Computed values

Tl3Ac2Ba [P4/mmm] by r²SCAN => reflectivity at 450 nm 60 %, reflectivity at 550 nm 67 %, reflectivity at 633 nm 68 %, reflectivity at 650 nm 68 %
PtRh2LaB [P4/mmm] by r²SCAN => plasma frequency ω_p 2.55 eV, v_F,rms 5.78 ×10⁵ m/s, resistivity–mean free path product (ρλ) 49.8 ×10⁻¹⁶ Ω m², lowest plasma frequency ω_p 2.14 eV, ω_p,max 2.73 eV, best-axis ρλ 43.5 ×10⁻¹⁶ Ω m²
GaVTaC [P-6m2] by r²SCAN => electronic DOS at the Fermi energy 0.37 per eV per atom
Pt2SrB [P6222] by r²SCAN => minimum Pt–B interatomic distance 2.14 Å, minimum Sr–Pt interatomic distance 3.05 Å
Al5Pd4Hf [P4/mmm] by r²SCAN => minimum Pd–Al interatomic distance 2.64 Å, minimum Hf–Al interatomic distance 2.95 Å
U3CrTl3S8 [R-3m] by r2SCAN+rVV10 => magnetisation μ_0M 0.32 T, spin polarization ratio at the Fermi level 100 %
Y4Cu3Bi8 [P-4m2] by r2SCAN+rVV10 => real permittivity ε′ at 633 nm 3.5, imaginary dielectric function ε_2(633 nm) 17
ZnAuPdLa [R3m] by r²SCAN => perceptual lightness L* 78, color coordinate a* 10, CIE b* 7, chroma (C*_ab) 12
NpEuN3 [Imma] by r²SCAN => electronic DOS at the Fermi energy 1.16 per eV per atom
PdNiTi2Ge2 [Pm] by r²SCAN => calculated band gap 0.42 eV
InIr2Ti2 [P4/mbm] by r²SCAN => ⟨V_Bader⟩(Ti) 9.5 Å3, ⟨V_Bader⟩(Ir) 22.2 Å3, ⟨V_Bader⟩(In) 19.4 Å3
MnRbIO6 [P312] by r2SCAN+SOC => MCA constant 0.086 MJ/m³, E_MCA 0.076 meV per magnetic atom